HSE06 hybrid DFT run on Sb3SeBr7 (No. 156) finished: calculated Eg (direct) = 2.54 eV, calculated Eg (with SOC) = 2.21 eV
HSE06 hybrid DFT run on GaOF (No. 147) finished: calculated Eg (direct) = 5.52 eV, calculated Eg (with SOC) = 5.45 eV
r2SCAN meta-GGA run on Y2Ba2O5 (No. 46) finished: calculated Eg (direct) = 3.11 eV, calculated Eg (with SOC) = 3.10 eV
HSE06 hybrid DFT run on Mg4CsSb3 (No. 123) finished: calculated Eg (direct) = 1.60 eV, calculated Eg (with SOC) = 1.25 eV
HSE06 hybrid DFT run on ZrTm2S5 (No. 62) (remark: 4f levels left out) finished: calculated Eg (direct) = 2.08 eV, calculated Eg (with SOC) = 2.05 eV
HSE06 hybrid DFT run on HgCu2Cs2SeS2 (No. 63) finished: calculated Eg (direct) = 1.01 eV
HSE06 hybrid DFT run on CdBiO2Br (No. 38) finished: calculated Eg (direct) = 3.39 eV
HSE06 hybrid DFT run on Cd2Ta2O7 (Fd-3m) finished: calculated Eg (direct) = 4.09 eV
r2SCAN meta-GGA run on TlBaBiTeO6 (P4/nmm) finished: calculated Eg (direct) = 2.47 eV
HSE06 hybrid DFT run on GaAgP2S6 (No. 149) finished: calculated Eg (direct) = 2.40 eV
HSE06 hybrid DFT run on Na6SeS5 (No. 150) finished: calculated Eg (direct) = 2.14 eV, calculated Eg (with SOC) = 2.09 eV
r2SCAN meta-GGA run on CdBe2Ge5As2Te2 (No. 115) finished: calculated Eg (direct) = 0.44 eV
HSE06 hybrid DFT run on Al5Lu2GdO12 (No. 98) finished: calculated Eg (direct) = 6.26 eV
HSE06 hybrid DFT run on PaO4B (No. 2) finished: calculated Eg (direct) = 4.02 eV
HSE06 hybrid DFT run on GeSi4Cl2 (No. 164) finished: calculated Eg (direct) = 1.20 eV, calculated Eg (with SOC) = 1.08 eV
r2SCAN meta-GGA run on In2CaS4 (No. 66) finished: calculated Eg (direct) = 2.72 eV; vs experiment: In2CaS4 (Fd-3m): optical gap = 2.03 eV (powder, direct, hydrothermal microspheres, UV-Vis DRS Tauc plot)
HSE06 hybrid DFT run on TlCl3 (C2/m) finished: calculated Eg (direct) = 3.40 eV, calculated Eg (with SOC) = 3.31 eV
HSEsol run on Al3Si2C2N3 (R3m) finished: calculated Eg (direct) = 4.68 eV, crystal density = 3.29 g/cc, formation energy with respect to competing phases = 31 meV/atom
HSE06 hybrid DFT run on CaAl2ThO6 (Pmn21) finished: calculated Eg (direct) = 6.88 eV
HSE06 hybrid DFT run on Tb3AsSe3 (Pm-3m) (remark: 4f levels left out) finished: calculated Eg (direct) = 0.67 eV, calculated Eg (with SOC) = 0.61 eV
HSE06+D3 run on CaC2 (P63/mmc) finished: calculated Eg (direct) = 3.70 eV, crystal density = 1.89 g/cc, formation energy with respect to competing phases = 256 meV/atom; vs experiment: CaC2 (tetragonal, I4/mmm): density = 2.22 g/cm³ (298 K)
HSE06 hybrid DFT run on La5YO14N2 (No. 2) finished: calculated Eg (direct) = 3.31 eV
HSE06 hybrid DFT run on ZnMgSi2P4 (No. 82) finished: calculated Eg (direct) = 2.01 eV
HSE06+D3 run on YTlSe2 (No. 194) finished: calculated Eg (direct) = 2.85 eV, calculated Eg (with SOC) = 1.44 eV, crystal density = 6.81 g/cc, formation energy with respect to competing phases = -41 meV/atom; vs experiment: YTlSe2 (monoclinic): density = 6.34 g/cm³ (X-ray)